r2SCAN gives the (010) Y3IrO surface [Cmcm] (remark: on (010), next to Y) a r2SCAN H2* dissociation barrier of 0.01 eV and a TS energy for H2 bond scission calculated with the r2SCAN meta-GGA of -0.09 eV.
r2SCAN gives the (11-1) surface of TiSnO4 [P2/c] (remark: on (11−1), nearest to O and Sn) a r2SCAN H2* dissociation barrier of 0.09 eV and a TS energy for H2 bond scission calculated with the r2SCAN meta-GGA of -0.08 eV.
r2SCAN predicts that the (001) Ba4WO7 surface [P2_1] (remark: on (001), next to Ba and O) has a r2SCAN H2* dissociation barrier of 0.09 eV, a TS energy for H2 bond scission calculated with the r2SCAN meta-GGA of -0.08 eV and an E_ads(dissociated H2, adjacent fragments, r2SCAN) of -0.59 eV.
r2SCAN gives the (103) Y3InS surface [Pnma] (remark: on (103), next to Y) a r2SCAN H2* dissociation barrier of 0.13 eV, an E_ads(dissociated H2, adjacent fragments, r2SCAN) of -2.32 eV and a TS energy for H2 bond scission calculated with the r2SCAN meta-GGA of -0.08 eV.
r2SCAN predicts that the (001) LaY2S4 surface [Cmcm] (remark: on the LaS side of (001), nearest to La) has a r2SCAN H2* dissociation barrier of 0.70 eV, an E_a(H2(g) dissociative adsorption, r2SCAN) of 0.55 eV, an E_ads(dissociated H2, adjacent fragments, r2SCAN) of -1.04 eV and a TS energy for H2 bond scission calculated with the r2SCAN meta-GGA of 0.55 eV.
r2SCAN gives the (010) Cu2CdSnTe3Se surface [Cm] (remark: on (010), next to Cu) a r2SCAN H2* dissociation barrier of 0.76 eV, an E_a(H2(g) dissociative adsorption, r2SCAN) of 0.69 eV and a TS energy for H2 bond scission calculated with the r2SCAN meta-GGA of 0.69 eV.
r2SCAN predicts that the (10-11) surface of InRh12Sb10Se13 [P3] (remark: on the InSbSe4 side of (10−11), next to Rh) has a r2SCAN H2* dissociation barrier of 0.02 eV and a TS energy for H2 bond scission calculated with the r2SCAN meta-GGA of -0.59 eV.
r2SCAN gives the (110) YNi7O12 surface [Im-3] (remark: on the second side of (110), nearest to Ni and O) a r2SCAN H2* dissociation barrier of 0.33 eV, an E_a(H2(g) dissociative adsorption, r2SCAN) of 0.14 eV and a TS energy for H2 bond scission calculated with the r2SCAN meta-GGA of 0.14 eV.
r2SCAN gives the (001) CsIn3Br6 surface [Pnnm] (remark: on (001), next to Br and In) a r2SCAN H2* dissociation barrier of 1.12 eV, an E_a(H2(g) dissociative adsorption, r2SCAN) of 1.06 eV, an E_ads(dissociated H2, adjacent fragments, r2SCAN) of 0.99 eV and a TS energy for H2 bond scission calculated with the r2SCAN meta-GGA of 1.06 eV.
r2SCAN predicts that the (001) Ba20OTe19 surface [P-1] (remark: on (001), nearest to O) has a r2SCAN H2* dissociation barrier of 0.03 eV and a TS energy for H2 bond scission calculated with the r2SCAN meta-GGA of -0.10 eV.
r2SCAN gives the (0001) Li5Ni8Cu3Bi8 surface [R-3m] (remark: on (0001), next to Ni) a r2SCAN H2* dissociation barrier of 0.46 eV and an E_ads(dissociated H2, adjacent fragments, r2SCAN) of -0.15 eV.
r2SCAN predicts that the (201) Sc4GeTe3 surface [Cmmm] (remark: on (201), next to Ge and Sc) has a r2SCAN H2* dissociation barrier of 0.75 eV, an E_a(H2(g) dissociative adsorption, r2SCAN) of 0.53 eV, an E_ads(dissociated H2, adjacent fragments, r2SCAN) of 0.44 eV and a TS energy for H2 bond scission calculated with the r2SCAN meta-GGA of 0.53 eV.
r2SCAN gives the (110) TiSi2 surface [I4/mmm] (remark: on (110), next to Ti) a r2SCAN H2* dissociation barrier of 0.42 eV, an E_a(H2(g) dissociative adsorption, r2SCAN) of 0.02 eV and a TS energy for H2 bond scission calculated with the r2SCAN meta-GGA of 0.02 eV.
r2SCAN gives the (110) surface of Rh2InGa [Fm-3m] (remark: on (110), next to Rh) a r2SCAN H2* dissociation barrier of 0.03 eV, a TS energy for H2 bond scission calculated with the r2SCAN meta-GGA of -0.50 eV and an E_ads(dissociated H2, adjacent fragments, r2SCAN) of -0.55 eV.
r2SCAN predicts that the (102) surface of Y2BiO2 [Amm2] (remark: on the O side of (102), next to Bi and Y) has a r2SCAN H2* dissociation barrier of 0.75 eV, an E_a(H2(g) dissociative adsorption, r2SCAN) of 0.64 eV, an E_ads(dissociated H2, adjacent fragments, r2SCAN) of 0.62 eV and a TS energy for H2 bond scission calculated with the r2SCAN meta-GGA of 0.64 eV.
r2SCAN gives the (0001) surface of RhTi3Se6 [R-3] (remark: on (0001), next to Rh) a r2SCAN H2* dissociation barrier of 0.29 eV, an E_ads(dissociated H2, adjacent fragments, r2SCAN) of -0.21 eV and a TS energy for H2 bond scission calculated with the r2SCAN meta-GGA of -0.08 eV.
r2SCAN gives the (110) surface of LiNiBi [F-43m] (remark: on (110), next to Ni) a r2SCAN H2* dissociation barrier of 0.04 eV, a TS energy for H2 bond scission calculated with the r2SCAN meta-GGA of -0.39 eV and an E_ads(dissociated H2, adjacent fragments, r2SCAN) of -0.40 eV.
r2SCAN predicts that the (212) Ni2Cu2Zn3Ge surface [Pmmn] (remark: on (212), next to Ni) has a r2SCAN H2* dissociation barrier of 0.06 eV and a TS energy for H2 bond scission calculated with the r2SCAN meta-GGA of -0.11 eV.
r2SCAN gives the (011) surface of Ru3OsP4 [Pm] (remark: on the first side of (011), next to Os) a r2SCAN H2* dissociation barrier of 0.00 eV, a TS energy for H2 bond scission calculated with the r2SCAN meta-GGA of -0.39 eV and an E_ads(dissociated H2, adjacent fragments, r2SCAN) of -0.41 eV.
r2SCAN predicts that the (10-11) LiMgNiZn3 surface [R3m] (remark: on the NiZn2 side of (10−11), next to Ni) has a r2SCAN H2* dissociation barrier of 0.08 eV, a TS energy for H2 bond scission calculated with the r2SCAN meta-GGA of -0.34 eV and an E_ads(dissociated H2, adjacent fragments, r2SCAN) of -0.57 eV.
r2SCAN predicts that the (001) ZrRh2SnSb2 surface [P-4m2] (remark: on (001), next to Rh) has a r2SCAN H2* dissociation barrier of 0.27 eV, a TS energy for H2 bond scission calculated with the r2SCAN meta-GGA of -0.03 eV and an E_ads(dissociated H2, adjacent fragments, r2SCAN) of -0.07 eV.
r2SCAN gives the (120) Y13HfGe7Se7 surface [P-1] (remark: on (120), next to Ge and Hf) a r2SCAN H2* dissociation barrier of 0.47 eV, an E_a(H2(g) dissociative adsorption, r2SCAN) of 0.26 eV, an E_ads(dissociated H2, adjacent fragments, r2SCAN) of 0.26 eV and a TS energy for H2 bond scission calculated with the r2SCAN meta-GGA of 0.26 eV.
r2SCAN predicts that the (0001) Sb3Se2 surface [R-3m] (remark: on the Se side of (0001), next to Se) has a r2SCAN H2* dissociation barrier of 0.90 eV, an E_a(H2(g) dissociative adsorption, r2SCAN) of 0.79 eV, an E_ads(dissociated H2, adjacent fragments, r2SCAN) of -0.25 eV and a TS energy for H2 bond scission calculated with the r2SCAN meta-GGA of 0.79 eV.
r2SCAN predicts that the (11-22) Pd6Ge2Bi surface [P-62c] (remark: on the PdGe side of (11−22), next to Pd) has a r2SCAN H2* dissociation barrier of 0.08 eV, an E_ads(dissociated H2, adjacent fragments, r2SCAN) of -0.62 eV and a TS energy for H2 bond scission calculated with the r2SCAN meta-GGA of -0.25 eV.